{"formula": "[WO₃(C₆H₄NO₂)(OH)]2− in water", "case": "octahedral, singlet, ligand bound by 1 carboxyl O and 1 ring N; ligand, in any protonation state: picolinate", "xc": "B3LYP-D4/C-PCM with 12 explicit outer waters", "mean tungsten–carboxyl oxygen bond length [Å]": 2.201, "average W–N(ring) bond length [Å]": 2.369, "average W–O distance to the oxo ligands [Å]": 1.792, "mean bond length ⟨W–OH⟩ [Å]": 2.036, "number of H-bonds donated by the solute to the outer waters": 1, "number of HOH···solute hydrogen bonds from the outer waters": 9}